DFT results

Q: What does r²SCAN+rVV10 give for an initially bare α-Al2O3(1-102) slab carrying 1.6 adsorbed HBr per nm² (1.22 nm² cell) (remark: from a provisional projection)?
A: The initial mean ICOHP of intact O–Al backbonds, surface O later bonded to 1 added H is -5.51 eV and the mean ICOHP of the intact O–Al back bonds after modification, for surface O bonded to 1 added H is -4.02 eV.

Q: What does r²SCAN+rVV10 give for Al(100) slab, initially bare, with Br surface coverage of 3.1 atoms per square nanometre (1.27 nm² cell) (remark: a rebuilt layer, which a real surface needn't reach; from a provisional projection)?
A: The average ICOHP of the intact Al–Al back bonds before surface modification, for a lifted surface Al that binds 1 added Br is -2.57 eV and the ICOHP averaged over the remaining back bonds to Al after the modification step, for a lifted surface Al bonded to 1 of the added Br atoms is -2.96 eV.